Simulation summary

formula & symmetry & case & functional & result \\
\hline
tetragonal HfZrTa₂Si₂ & I4mm, No. 107 & - & DFT (r2SCAN) & lattice constant a 3.831 Å; unit-cell parameter c 14.65 Å; mass density 10.62 g/cm^3; average nearest-neighbor distance 2.739 Å \\
orthorhombic HfZrCoNi & Amm2, No. 38 & - & DFT (r2SCAN) & lattice constant a 4.059 Å; cell length b 3.216 Å; unit-cell parameter c 9.806 Å; mass density 10.05 g/cm^3; average nearest-neighbor distance 2.635 Å; minimum first-shell coordination distance d_min of Zr 2.642 Å \\
tetragonal LaNiPdAs₂ & I4̄m2, No. 119 & +1.5% biaxial strain in the (110) plane & DFT-PBEsol & lattice constant a 4.197 Å; unit-cell parameter c 10.33 Å; mass density 8.284 g/cm^3; average nearest-neighbor distance 2.605 Å; minimum first-shell coordination distance d_min of Pd 2.455 Å; longest center-to-vertex distance in the Pd coordination polyhedron 2.455 Å \\
rhombohedral Pb₂SeTe & R3̄m, No. 166 & +1.5% biaxial strain in the (0001) plane & DFT (r2SCAN) & lattice constant a 4.562 Å; unit-cell parameter c 43.31 Å; mass density 7.926 g/cm^3; average nearest-neighbor distance 3.175 Å; minimum first-shell coordination distance d_min of Te 3.257 Å; longest center-to-vertex distance in the Te coordination polyhedron 3.262 Å \\